{"formula": "PuK2Rb2O6", "sg": "C2/m", "xc": "r2SCAN", "hole effective mass at 12 degrees from the direction perpendicular to the ab plane [m₀]": 5.8, "hole effective mass along [010] [m₀]": 7.4, "effective hole mass along a direction 12° from the a axis [m₀]": 18}